Computed values

CsCrF3 in C2/m by GGA-PBEsol → average first-shell bond length around the F site 2.052 Å